Simulation summary

Crystal & Symmetry & Functional & Remark & Bulk/shear modulus ratio & Longitudinal acoustic velocity [km s⁻¹] & vt [km s⁻¹] & Average sound velocity [km s⁻¹] & Debye temperature TD [K] & κ_min [W/m·K] & expt. \\
\hline
calcite-type FeBO3 & R-3c & r2SCAN+U & - & 1.89 & 8.89 & 4.95 & 5.51 & 789 & 2.4 & longitudinal speed of sound = 9.385 km/s (trigonal, 298 K, Hill average from measured single-crystal stiffnesses, Brillouin scattering), transverse speed of sound = 5.186 km/s (trigonal, 298 K, Hill average of single-crystal stiffnesses, Brillouin scattering), Debye temperature = 830.2 K (single crystal, 298 K, from elastic constants, Hill average from single-crystal elastic constants, Brillouin scattering) \\
Tb5Sb3 & P63/mcm & r2SCAN+rVV10 & metallic, and in good metals electrons carry most of the heat & 1.74 & 3.85 & 2.20 & 2.44 & 241 & 0.51 & - \\
Ti2VPt & #131 & r2SCAN & metallic, and in good metals electrons carry most of the heat & 1.90 & 5.43 & 3.02 & 3.36 & 405 & 1.0 & - \\
YSeS & #14 & r2SCAN & - & 1.80 & 5.14 & 2.90 & 3.23 & 345 & 0.78 & - \\